{"formula": "BaSr3S4", "sg": "P4/mmm", "xc": "HSE06", "calculated lowest direct bandgap [eV]": 3.234}